First-principles data

Compound  Space group  System  Method  Remark  Result  experiment
CN2OSn2  Pccn  Cl substitutional on O, 1 in 8  r2SCAN meta-GGA  -  lattice constant a 5.536 Å; lattice parameter b 13.65 Å; unit cell dimension c 5.728 Å; mean dopant-site bond length (CN = 4) 2.833 Å; ΔV_atom/V_atom 5.415 %  -
LiSr3IrO6  R-3c  -  r2SCAN meta-GGA  -  maximum spin magnetic moment on a single atom 0.957 μB  -
alpha-PbO2-type SnO2  Pbcn  Na substituting for Sn, 1 in 8  r²SCAN+D3(BJ)-ATM  -  cell spin magnetic moment 3 μB; maximum spin magnetic moment on a single atom 0.694 μB  -
Hg12Zn6TeS11Se6  Cm  -  r²SCAN+rVV10  -  calculated widest gap in the density of states around EF 0.218 eV; calculated energy of the lowest unoccupied state relative to the highest occupied state 0.218 eV  -
orthorhombic calcium metaplumbate  -  -  r²SCAN+rVV10  -  atomic volume 13.5 Å³/atom  -
stannite copper zinc germanium selenide  -  Al substitutional on Cu, 1 in 10  DFT (PBEsol)  -  calculated widest gap in the density of states around EF 0.255 eV; calculated energy of the lowest unoccupied state relative to the highest occupied state 0.000 eV  undoped Cu2ZnGeSe4 (phase not stated): band gap 1.63 eV (direct)
Co4Ni4Pt  I4/mmm  neutral vacancy on the Co sublattice, 27-atom cell, from the pure elements  DFT (PBEsol)  -  E_f 1.94 eV  -
aluminum  -  (0001) film, about 14 Å thick, with In for the outermost Al  HSE06 hybrid DFT  -  calculated electronic band gap 0.00 eV  -
Co3Pd2Pt  P3m1  -  HSE06 hybrid DFT  doubtful: the cells may be in different spin or electronic states, so their differences needn't come from the stated change  density of states within about 0.4 eV of the Fermi energy 0.466 states/eV per atom; spin polarisation in the vicinity of the Fermi level -48.19 %; maximum spin magnetic moment on a single atom 2.387 μB  -
FePt5  C2/m  Al substituting for Pt (site 2 of 3), 1 in 40  r2SCAN meta-GGA  -  substitutional energy -2.05 eV  -
CaRu2S6  P-31m  -  DFT (PBEsol)  -  enthalpy of formation -0.65 eV atom⁻¹  -
Ag6Cd2HgS6Se6Sn3  P1  -  PET-OMAD-S (machine-learned potential)  -  polycrystalline transverse sound velocity 1.530 km s⁻¹; elastic-constant Debye temperature TD 174.8 K  -
BiSb3Se4Te2  Cm  sheet, 1 layer  HSE03  -  calculated lowest direct bandgap 1.359 eV  -
Ag4AlMg3  R-3m  neutral vacancy on the Ag sublattice (next to 6 Ag, 1 Al and 7 Mg), 32-atom cell  r2SCAN meta-GGA  -  density of states within about 0.4 eV of the Fermi energy 0.267 states/eV per atom  -
BaIPb  -  neutral vacancy on the I sublattice in a sheet, 24-atom cell  SOGGA  doubtful  electron work function 3.75 eV  -
Pd4Se7S  P3m1  -  rVV10  -  atomic volume 20.7 Å³/atom  -
Cd2Zn2Se3Te  C2  -  HSE06 hybrid DFT  -  calculated widest gap in the density of states around EF 1.717 eV; calculated energy of the lowest unoccupied state relative to the highest occupied state 1.717 eV  -
AsCaLi  -  (001) film, about 8 Å thick, with Cd for the outermost Ca  PBEsol+D3  -  calculated electronic band gap 0.84 eV  -
AlBaGaO7Sb2  R3  -  DFT (PBEsol)  -  direction-averaged hole mass mh (harmonic mean) 1.427 mₑ; BaSb2Al2O7–BaSb2Ga2O7 mixing energy (R32 endmembers as reference) -0.311 meV/atom  -
Hg2S2Se5Te3Zn8  C2  -  r2SCAN meta-GGA  -  absorption edge at α = 10 μm⁻¹ 2.150 eV; R at 589 nm 27.07 %; refractive index n (λ = 589 nm) 3.110; extinction coefficient k at 589 nm 0.410; refractive index n (λ = 193 nm) 2.012; extinction coefficient k at 193 nm 2.046  -
Al3Ga2N5  R3m  neutral vacancy on the N sublattice (site 3 of 5), 40-atom cell  MVS  doubtful  cell spin magnetic moment 0.127 μB; maximum spin magnetic moment on a single atom 0.012 μB  -
SrGaTaO5  C2/c  (110) surface, 10.4 Å film  HSE06 hybrid DFT  -  γ_surf 0.89 J m-2  -
Cd5Hg2Se7  P1  -  ωB97X  -  calculated widest gap in the density of states around EF 5.008 eV; calculated energy of the lowest unoccupied state relative to the highest occupied state 5.008 eV  -
Mg2Al2Se3Te2  P-3m1  sheet, 1 layer  r²SCAN+D3(BJ)  -  calculated electronic band gap 2.48 eV  -